Computed values

Within PBEsol, the NiPt₂Fe (110) surface in Pmmm, orthorhombic (film thickness 6.5 Å) is found to have an E_surf of 2.03 J/m^2.

Within PBEsol, AlScN₂ in P3m1, trigonal is found to have a lattice parameter a of 3.326 Å, a c of 5.102 Å, a D_calc of 3.396 g/cm3, a mean nearest-neighbour distance of 1.939 Å and a smallest interatomic separation of 1.884 Å.

Within PBEsol, Ti₃C₂Si in P6₃/mmc, hexagonal is found to have a lattice parameter a of 3.043 Å and a c of 17.59 Å. Experiment gives it a = 3.07, c = 17.67 Å.

Within PBEsol, a (100) slab of CuAu₂Pt₃ (approximately 9 Å thick, indexed in the ordered unit cell, with In on the outermost Au sites) is found to have a work function Φ of 4.66 eV.